{"formula": "LaMgPd2In4", "sg": "Amm2, #38", "xc": "r²SCAN", "electrons per atom (filled shells, La 5d)": 2.2, "band centre from the Fermi level (filled shells, La 5d) [eV]": -2.64, "electrons per atom (filled shells, La 4f)": 0.2, "band centre from the Fermi level (filled shells, La 4f) [eV]": -1.93, "electrons per atom (filled shells, Pd 4d)": 9.3, "band centre from the Fermi level (filled shells, Pd 4d) [eV]": -3.50}
{"formula": "Cs2SrCu2I6", "sg": "C2/m, #12", "xc": "r2SCAN+rVV10", "electrons per atom (filled shells, Cs 5p)": 6.0, "band centre from the valence band top (filled shells, Cs 5p) [eV]": -8.28, "electrons per atom (filled shells, Cu 3d)": 9.9, "band centre from the valence band top (filled shells, Cu 3d) [eV]": -1.11, "electrons per atom (filled shells, I 5p)": 5.6, "band centre from the valence band top (filled shells, I 5p) [eV]": -2.27}
{"formula": "Y2ZrIr4Ge3", "sg": "P-4m2, #115", "xc": "r²SCAN", "electrons per atom (filled shells, Ge 4s)": 1.3, "band centre from the Fermi level (filled shells, Ge 4s) [eV]": -9.77, "electrons per atom (filled shells, Ge 4p)": 2.9, "band centre from the Fermi level (filled shells, Ge 4p) [eV]": -4.10}
{"formula": "CsTl(SO4)2", "sg": "R-3, #148", "xc": "r²SCAN", "electrons per atom (filled shells, Cs 5p)": 6.0, "band centre from the valence band top (filled shells, Cs 5p) [eV]": -5.15, "electrons per atom (filled shells, Tl 6s)": 0.7, "band centre from the valence band top (filled shells, Tl 6s) [eV]": -6.42, "electrons per atom (filled shells, Tl 6p)": 0.7, "band centre from the valence band top (filled shells, Tl 6p) [eV]": -5.39}
{"formula": "Zr2C", "sg": "Pnma", "xc": "r²SCAN", "electrons per atom (filled shells, Zr 4d)": 2.9, "band centre from the Fermi level (filled shells, Zr 4d) [eV]": -1.99, "electrons per atom (filled shells, C 2p)": 3.3, "band centre from the Fermi level (filled shells, C 2p) [eV]": -3.08}
{"formula": "CrMnPt14", "sg": "P4/mmm, #123", "xc": "r²SCAN", "electrons per atom (filled shells, Cr 3d)": 4.8, "band centre from the Fermi level (filled shells, Cr 3d) [eV]": -2.26, "electrons per atom (filled shells, Mn 3d)": 5.5, "band centre from the Fermi level (filled shells, Mn 3d) [eV]": -2.94, "electrons per atom (filled shells, Pt 5d)": 8.9, "band centre from the Fermi level (filled shells, Pt 5d) [eV]": -3.47}
{"formula": "Hf2NiZnN", "sg": "P4/nmm, #129", "xc": "r²SCAN", "electrons per atom (filled shells, N 2p)": 4.1, "band centre from the Fermi level (filled shells, N 2p) [eV]": -5.53}
{"formula": "CsInThCl6", "sg": "P-31c", "xc": "r2SCAN+rVV10", "electrons per atom (filled shells, Cs 5p)": 6.0, "band centre from the valence band top (filled shells, Cs 5p) [eV]": -6.94, "electrons per atom (filled shells, In 5s)": 2.0, "band centre from the valence band top (filled shells, In 5s) [eV]": -1.49, "electrons per atom (filled shells, In 5p)": 0.7, "electrons per atom (filled shells, Th 6d)": 2.0}
{"formula": "SrYNi2Ge4", "sg": "Amm2", "xc": "r²SCAN", "electrons per atom (filled shells, Y 4d)": 2.1, "band centre from the Fermi level (filled shells, Y 4d) [eV]": -2.71, "electrons per atom (filled shells, Ni 3d)": 8.9, "band centre from the Fermi level (filled shells, Ni 3d) [eV]": -2.22, "electrons per atom (filled shells, Ge 4s)": 1.5, "band centre from the Fermi level (filled shells, Ge 4s) [eV]": -8.91}
{"formula": "Ti4NbTe8", "sg": "C2/m, #12", "xc": "r2SCAN+rVV10", "electrons per atom (filled shells, Ti 3d)": 2.8, "band centre from the Fermi level (filled shells, Ti 3d) [eV]": -2.17, "electrons per atom (filled shells, Nb 4d)": 4.3, "band centre from the Fermi level (filled shells, Nb 4d) [eV]": -2.32, "electrons per atom (filled shells, Te 5s)": 1.8, "band centre from the Fermi level (filled shells, Te 5s) [eV]": -11.51}
{"formula": "Y5Sn", "sg": "Cmmm, #65", "xc": "r²SCAN", "electrons per atom (filled shells, Y 4d)": 2.1, "band centre from the Fermi level (filled shells, Y 4d) [eV]": -1.14, "electrons per atom (filled shells, Sn 5s)": 1.4, "band centre from the Fermi level (filled shells, Sn 5s) [eV]": -7.55, "electrons per atom (filled shells, Sn 5p)": 3.2, "band centre from the Fermi level (filled shells, Sn 5p) [eV]": -2.31}
{"formula": "RbK2NpBr6", "sg": "P21/c, #14", "xc": "r2SCAN+U", "electrons per atom (filled shells, Rb 4p)": 6.0, "band centre from the valence band top (filled shells, Rb 4p) [eV]": -10.42, "electrons per atom (filled shells, K 3p)": 6.0, "band centre from the valence band top (filled shells, K 3p) [eV]": -13.38, "electrons per atom (filled shells, Np 6d)": 1.7, "electrons per atom (filled shells, Np 5f)": 4.2}
{"formula": "Sr8As5Br", "sg": "I-4", "xc": "r2SCAN+rVV10", "electrons per atom (filled shells, As 4s)": 1.8, "band centre from the valence band top (filled shells, As 4s) [eV]": -9.17, "electrons per atom (filled shells, As 4p)": 5.0, "band centre from the valence band top (filled shells, As 4p) [eV]": -1.11, "electrons per atom (filled shells, Br 4p)": 5.7, "band centre from the valence band top (filled shells, Br 4p) [eV]": -5.21}
{"formula": "weberite-type La3NbO7", "sg": "Pnma, #62", "xc": "r²SCAN", "electrons per atom (filled shells, O 2p)": 4.8, "band centre from the valence band top (filled shells, O 2p) [eV]": -1.66}
{"formula": "GeSiAsP", "sg": "P3m1, #156", "xc": "r2SCAN+rVV10", "electrons per atom (filled shells, Ge 4s)": 1.3, "band centre from the valence band top (filled shells, Ge 4s) [eV]": -9.88, "electrons per atom (filled shells, Ge 4p)": 2.6, "electrons per atom (filled shells, Si 3p)": 2.5, "electrons per atom (filled shells, As 4s)": 1.7, "band centre from the valence band top (filled shells, As 4s) [eV]": -10.85}
{"formula": "NaBaNdSi3O9", "sg": "P212121, #19", "xc": "r²SCAN", "electrons per atom (filled shells, O 2p)": 5.1, "band centre from the valence band top (filled shells, O 2p) [eV]": -2.09}
{"formula": "Sr2Ni4Ga3", "sg": "Cmce, #64", "xc": "r²SCAN", "electrons per atom (filled shells, Ni 3d)": 9.0, "band centre from the Fermi level (filled shells, Ni 3d) [eV]": -1.71, "electrons per atom (filled shells, Ga 4s)": 1.4, "band centre from the Fermi level (filled shells, Ga 4s) [eV]": -6.60, "electrons per atom (filled shells, Ga 4p)": 2.6, "band centre from the Fermi level (filled shells, Ga 4p) [eV]": -2.76}
{"formula": "SmCu3Fe4O12", "sg": "Im-3", "xc": "r2SCAN+U", "electrons per atom (filled shells, Sm 5d)": 1.2, "band centre from the valence band top (filled shells, Sm 5d) [eV]": -3.17, "electrons per atom (filled shells, Cu 3d)": 9.1, "band centre from the valence band top (filled shells, Cu 3d) [eV]": -3.92, "electrons per atom (filled shells, Fe 3d)": 5.6, "band centre from the valence band top (filled shells, Fe 3d) [eV]": -5.51}
{"formula": "V6WGe", "sg": "Amm2, #38", "xc": "r²SCAN", "electrons per atom (filled shells, Ge 4p)": 3.3, "band centre from the Fermi level (filled shells, Ge 4p) [eV]": -3.73}
{"formula": "Ba6AsTe2Br3", "sg": "C2/m, #12", "xc": "r2SCAN+rVV10", "electrons per atom (filled shells, Te 5s)": 1.8, "band centre from the Fermi level (filled shells, Te 5s) [eV]": -11.79, "electrons per atom (filled shells, Te 5p)": 5.4, "band centre from the Fermi level (filled shells, Te 5p) [eV]": -3.58, "electrons per atom (filled shells, Br 4p)": 5.8, "band centre from the Fermi level (filled shells, Br 4p) [eV]": -6.15}
{"formula": "Ca2ZrTiGe2O10", "sg": "P-1, #2", "xc": "r²SCAN", "electrons per atom (filled shells, Zr 4d)": 1.7, "band centre from the valence band top (filled shells, Zr 4d) [eV]": -2.90, "electrons per atom (filled shells, Ti 3d)": 1.9, "band centre from the valence band top (filled shells, Ti 3d) [eV]": -2.78, "electrons per atom (filled shells, Ge 4s)": 0.5, "band centre from the valence band top (filled shells, Ge 4s) [eV]": -6.70}
{"formula": "TlRuTeO6", "sg": "P312, #149", "xc": "r²SCAN", "electrons per atom (filled shells, Te 5s)": 0.8, "band centre from the valence band top (filled shells, Te 5s) [eV]": -9.99, "electrons per atom (filled shells, Te 5p)": 1.3, "band centre from the valence band top (filled shells, Te 5p) [eV]": -5.96, "electrons per atom (filled shells, O 2p)": 4.9, "band centre from the valence band top (filled shells, O 2p) [eV]": -3.29}
{"formula": "Ti6VIn", "sg": "R-3m, #166", "xc": "r²SCAN", "electrons per atom (filled shells, Ti 3d)": 2.9, "band centre from the Fermi level (filled shells, Ti 3d) [eV]": -1.35, "electrons per atom (filled shells, V 3d)": 3.8, "band centre from the Fermi level (filled shells, V 3d) [eV]": -1.50, "electrons per atom (filled shells, In 5s)": 1.2, "band centre from the Fermi level (filled shells, In 5s) [eV]": -6.40}
{"formula": "C16H8Cl2N2O2S2", "sg": "P-1", "xc": "r2SCAN+rVV10", "electrons per atom (filled shells, N 2p)": 3.3, "band centre from the valence band top (filled shells, N 2p) [eV]": -6.70, "electrons per atom (filled shells, S 3p)": 3.7, "band centre from the valence band top (filled shells, S 3p) [eV]": -4.33, "electrons per atom (filled shells, Cl 3p)": 5.1, "band centre from the valence band top (filled shells, Cl 3p) [eV]": -4.24}
{"formula": "MgCoGa", "sg": "Pmmm", "xc": "r²SCAN", "electrons per atom (filled shells, Co 3d)": 8.1, "band centre from the Fermi level (filled shells, Co 3d) [eV]": -1.50, "electrons per atom (filled shells, Ga 4s)": 1.3, "band centre from the Fermi level (filled shells, Ga 4s) [eV]": -6.38, "electrons per atom (filled shells, Ga 4p)": 2.6, "band centre from the Fermi level (filled shells, Ga 4p) [eV]": -2.91}
{"formula": "MnFe5Ni6", "sg": "Cmmm, #65", "xc": "r²SCAN", "electrons per atom (filled shells, Mn 3d)": 5.7, "band centre from the Fermi level (filled shells, Mn 3d) [eV]": -2.51, "electrons per atom (filled shells, Fe 3d)": 6.7, "band centre from the Fermi level (filled shells, Fe 3d) [eV]": -3.05, "electrons per atom (filled shells, Ni 3d)": 8.8, "band centre from the Fermi level (filled shells, Ni 3d) [eV]": -2.35}
{"formula": "LaRu2P", "sg": "Cmcm, #63", "xc": "r²SCAN", "electrons per atom (filled shells, P 3p)": 3.4, "band centre from the Fermi level (filled shells, P 3p) [eV]": -4.87}
{"formula": "Sc3RuRh2Si3", "sg": "Amm2, #38", "xc": "r²SCAN", "electrons per atom (filled shells, Sc 3d)": 1.9, "band centre from the Fermi level (filled shells, Sc 3d) [eV]": -2.24, "electrons per atom (filled shells, Ru 4d)": 7.5, "band centre from the Fermi level (filled shells, Ru 4d) [eV]": -2.48, "electrons per atom (filled shells, Rh 4d)": 8.3, "band centre from the Fermi level (filled shells, Rh 4d) [eV]": -2.98}
{"formula": "YbPt2B", "sg": "P6222, #180", "xc": "r²SCAN", "electrons per atom (filled shells, Yb 5d)": 1.9, "band centre from the Fermi level (filled shells, Yb 5d) [eV]": -3.62, "electrons per atom (filled shells, Yb 4f)": 13.5, "band centre from the Fermi level (filled shells, Yb 4f) [eV]": -0.89, "electrons per atom (filled shells, Pt 5d)": 8.9, "band centre from the Fermi level (filled shells, Pt 5d) [eV]": -3.72}
{"formula": "Y2Te3", "sg": "R-3, #148", "xc": "r2SCAN+rVV10", "electrons per atom (filled shells, Y 4d)": 1.8, "electrons per atom (filled shells, Te 5s)": 1.7, "band centre from the valence band top (filled shells, Te 5s) [eV]": -10.41, "electrons per atom (filled shells, Te 5p)": 4.6, "band centre from the valence band top (filled shells, Te 5p) [eV]": -1.97}
{"formula": "LaPtIn2", "sg": "Cmcm, #63", "xc": "r²SCAN", "electrons per atom (filled shells, In 5s)": 1.1, "band centre from the Fermi level (filled shells, In 5s) [eV]": -5.92, "electrons per atom (filled shells, In 5p)": 2.1, "band centre from the Fermi level (filled shells, In 5p) [eV]": -2.73}
{"formula": "NaBi2SbO6", "sg": "R3", "xc": "r²SCAN", "electrons per atom (filled shells, Bi 6s)": 1.8, "band centre from the valence band top (filled shells, Bi 6s) [eV]": -8.32, "electrons per atom (filled shells, Bi 6p)": 1.3, "band centre from the valence band top (filled shells, Bi 6p) [eV]": -3.43, "electrons per atom (filled shells, Sb 5s)": 0.7, "band centre from the valence band top (filled shells, Sb 5s) [eV]": -7.71}